Simulation summary

r²SCAN+rVV10 gives B1 Rh3 Zr1 (Pm-3m) a mass density of 9.90 g/cm^3, an E_hull (compound itself excluded from the hull) of 44 meV/atom, a cohesive energy per atom of 6.74 eV per atom and a total density of states (TDOS) at E_F of 0.02 per eV per atom.
r2SCAN predicts that ordered Ga0.25Al0.75Sb (P-43m) has a mass density of 4.52 g/cm^3, an E_hull (compound itself excluded from the hull) of 2 meV/atom and a cohesive energy per atom of 3.23 eV per atom.
r²SCAN+rVV10 gives MgCd3S4 (P-43m) a mass density of 4.17 g/cm^3, an E_hull (compound itself excluded from the hull) of 17 meV/atom and a cohesive energy per atom of 3.26 eV per atom.
r²SCAN+rVV10 gives S1 Sc1 Se2 (P21/m) a mass density of 4.40 g/cm^3, an E_hull (compound itself excluded from the hull) of 155 meV/atom, a cohesive energy per atom of 4.35 eV per atom and a total density of states (TDOS) at E_F of 0.42 per eV per atom.
r2SCAN predicts that B3 Co10 Mn1 (Fm-3m) has a mass density of 8.06 g/cm^3, an E_hull (compound itself excluded from the hull) of 78 meV/atom, a cohesive energy per atom of 5.02 eV per atom and a total density of states (TDOS) at E_F of 0.88 per eV per atom.
r2SCAN predicts that Zn2InSbO6 (R3) has a mass density of 6.78 g/cm^3, an E_hull (compound itself excluded from the hull) of 13 meV/atom and a cohesive energy per atom of 4.14 eV per atom.
r2SCAN predicts that calcium copper oxychloride (I4/mmm) has a mass density of 3.63 g/cm^3, an E_hull (compound itself excluded from the hull) of 0 meV/atom and a cohesive energy per atom of 4.67 eV per atom.
In experiments on Sb2Te3 (R-3m), the density is 6.44 g/cm³ (298 K) and the cohesive energy is 2.53 eV per atom (heats of formation). r²SCAN+rVV10 predicts that rhombohedral Sb2Te3 (R-3m) has a mass density of 6.33 g/cm^3 and a cohesive energy per atom of 2.75 eV per atom.
r2SCAN gives Cu1 K5 Sb2 (R-3m) a mass density of 2.92 g/cm^3, an E_hull (compound itself excluded from the hull) of 0 meV/atom and a cohesive energy per atom of 2.15 eV per atom.
PBEsol gives TiSnSb (Fddd) a mass density of 7.55 g/cm^3, an E_hull (compound itself excluded from the hull) of -13 meV/atom and a total density of states (TDOS) at E_F of 0.56 per eV per atom.
r2SCAN predicts that CoNbO4 (C2/m) has a mass density of 5.10 g/cm^3, an E_hull (compound itself excluded from the hull) of 38 meV/atom and a cohesive energy per atom of 5.95 eV per atom.
r2SCAN predicts that Cs1 Ga1 H3 (C2/m) has a mass density of 3.45 g/cm^3, an E_hull (compound itself excluded from the hull) of 3 meV/atom and a cohesive energy per atom of 2.40 eV per atom.
r²SCAN+rVV10 predicts that Ca8 Mn15 Na1 Sb16 (Cm) has a mass density of 4.94 g/cm^3, an E_hull (compound itself excluded from the hull) of 18 meV/atom, a cohesive energy per atom of 3.51 eV per atom and a total density of states (TDOS) at E_F of 0.14 per eV per atom.
r2SCAN predicts that Hf2GaO (P63/mmc) has a mass density of 12.09 g/cm^3, a cohesive energy per atom of 6.01 eV per atom and a total density of states (TDOS) at E_F of 0.538 per eV per atom.
HSEsol gives Cs8 Ge8 Sb1 Se32 Sm7 (P1) a mass density of 5.13 g/cm^3 and an E_hull (compound itself excluded from the hull) of 3 meV/atom.
r2SCAN predicts that RaAlF5 (P212121) has a mass density of 5.81 g/cm^3, an E_hull (compound itself excluded from the hull) of -5 meV/atom and a cohesive energy per atom of 5.37 eV per atom.
r2SCAN gives MnPt6Zn5 (Cmmm) a mass density of 15.05 g/cm^3, an E_hull (compound itself excluded from the hull) of 7 meV/atom, a cohesive energy per atom of 4.37 eV per atom and a total density of states (TDOS) at E_F of 0.24 per eV per atom.
r²SCAN+rVV10 predicts that Cl6 Rb4 Sr1 (R-3c) has a mass density of 2.94 g/cm^3, an E_hull (compound itself excluded from the hull) of 18 meV/atom and a cohesive energy per atom of 3.64 eV per atom.
r²SCAN+rVV10 gives Cu2C5NH12Br3 (P-1) a mass density of 2.93 g/cm^3, an E_hull (compound itself excluded from the hull) of 60 meV/atom and a cohesive energy per atom of 3.93 eV per atom.
r²SCAN+rVV10 gives Ge2 Ni11 Se4 (P4mm) a mass density of 7.96 g/cm^3, an E_hull (compound itself excluded from the hull) of 24 meV/atom, a cohesive energy per atom of 4.58 eV per atom and a total density of states (TDOS) at E_F of 0.45 per eV per atom.
r2SCAN predicts that Cs1 O6 V1 W1 (Ima2) has a mass density of 5.80 g/cm^3, an E_hull (compound itself excluded from the hull) of -1 meV/atom and a cohesive energy per atom of 5.83 eV per atom.
r2SCAN gives As1 Hf35 (P-6m2) (spin-restricted) a mass density of 13.21 g/cm^3, a cohesive energy per atom of 6.29 eV per atom and a total density of states (TDOS) at E_F of 0.671 per eV per atom.
r2SCAN predicts that As1 S4 Sc5 (C2/m) has a mass density of 3.89 g/cm^3, an E_hull (compound itself excluded from the hull) of 13 meV/atom, a cohesive energy per atom of 5.50 eV per atom and a total density of states (TDOS) at E_F of 0.48 per eV per atom.
r2SCAN gives In1 Mo3 S3 (P63/m) a mass density of 5.68 g/cm^3, an E_hull (compound itself excluded from the hull) of 27 meV/atom and a cohesive energy per atom of 4.62 eV per atom.
HSE06 gives La24 O48 Sb1 Ti7 (Cm) a mass density of 5.83 g/cm^3 and an E_hull (compound itself excluded from the hull) of 80 meV/atom.
r²SCAN+rVV10 gives AgHg2GaS4 (Pmn21) a mass density of 6.28 g/cm^3, an E_hull (compound itself excluded from the hull) of 23 meV/atom and a cohesive energy per atom of 2.91 eV per atom.
r2SCAN gives Al8 C16 O1 Ti24 (P-6m2) (spin-restricted) a mass density of 4.28 g/cm^3, a cohesive energy per atom of 6.37 eV per atom and a total density of states (TDOS) at E_F of 0.315 per eV per atom.
r2SCAN gives Ga2 Ge1 N4 Zn1 (I-42m) a mass density of 6.10 g/cm^3, an E_hull (compound itself excluded from the hull) of 6 meV/atom and a cohesive energy per atom of 4.26 eV per atom.
revTPSS predicts that Al2 B6 Fe21 (Fm-3m) has a mass density of 7.43 g/cm^3 and a total density of states (TDOS) at E_F of 0.73 per eV per atom.
As measured, KRuO4 (I41/a) has a density of 3.32 g/cm³. r2SCAN predicts that scheelite-type potassium perruthenate has a mass density of 3.37 g/cm^3, an E_hull (compound itself excluded from the hull) of -17 meV/atom and a cohesive energy per atom of 4.31 eV per atom.
r2SCAN gives Lu2 Mo1 O6 (C2/c) a mass density of 8.21 g/cm^3, an E_hull (compound itself excluded from the hull) of -31 meV/atom and a cohesive energy per atom of 6.65 eV per atom.
r2SCAN gives zirconium monosulfide (P4/nmm) a mass density of 5.68 g/cm^3, an E_hull (compound itself excluded from the hull) of 197 meV/atom, a cohesive energy per atom of 5.97 eV per atom and a total density of states (TDOS) at E_F of 0.67 per eV per atom.